{"compound": "perovskite SrTiO3 with 4 Sr replaced by La and 4 Ti by Al in a supercell of 8 formula units", "system": "single quasirandom atomic arrangement, relaxed to σij = 0", "method": "r2SCAN+rVV10", "remark": "not checked against measurements", "formation energy relative to 0.5 perovskite SrTiO3 + 0.5 perovskite LaAlO3 [meV per formula unit]": 65.3}